Within r²SCAN + spin-orbit coupling, Mn2AsP in Pmmn is found to have a magnetocrystalline anisotropy constant of 0.23 MJ/m³ and a magnetocrystalline energy of 0.046 meV per magnetic atom. Within r²SCAN + spin-orbit coupling, tetragonal Zr$_2$VAu in P4/mmm is found to have a magnetocrystalline anisotropy constant of 0.043 MJ/m³ and a magnetocrystalline energy of 0.021 meV per magnetic atom.